Calculated properties

I-43m Ca4Al6O13(100) on I-42d CuAlTe2(001) | r²SCAN+rVV10 with HSE06 band edges | valence band discontinuity ΔE_v (positive if higher in the film) -0.732 eV | conduction band discontinuity ΔE_c (positive if higher in the film) 2.75 eV